Hf3TaPd2 [P4mm]; PBEsol+DMFT; largest persistent d-electron local moment in the paramagnet 0.021 Bohr magnetons; highest instantaneous on-site magnetic moment of the d electrons 0.818 Bohr magnetons; quasi-particle mass in units of the bare band mass 1.007
Sr2TeS [P4/mmm, #123]; PET-OMat-S+D3(BJ) (machine-learned potential); alloy formation enthalpy from the Fm-3m parent compounds SrS and SrTe 103.2 meV/atom
BaNiZnAl2 [I4mm, #107]; HSE; calculated band gap 0.00 eV
GeSH2 [Cm, #8]; rev-vdW-DF2; average volume per atom 19.7 Å3/atom
YAgSe2 [P-42_1m, #113]; TASK; directionally averaged hole effective mass (harmonic mean) 0.593 m0
Hg4Zn4Se7S [P1, #1]; LDA; average volume per atom 24.3 Å3/atom
Ni2PdO4 [Cmmm, #65]; HISS; calculated band gap 4.23 eV
TlHCl2 [R-3m, #166]; LDA; c44 0.01 GPa